DFT results

MoP(PF$_{3}$)$_{2}$* → MoP(PF$_{3}$)* + PF$_{3}$* on the Mo/N-terminated β-Mo$_{2}$N(001) surface | rev-vdW-DF2 (remark: the barrier may be too low, as DFT didn't follow the whole path) | Mo-P bond length in the transition state (breaking bond) 3.45 Å | transition-state imaginary-mode wavenumber with immobile slab atoms, sign dropped 40 cm-1 | Bader charge on the adsorbate in the transition state (net) -0.98 e | ZPE(TS) − ZPE(reactant state) -0.04 eV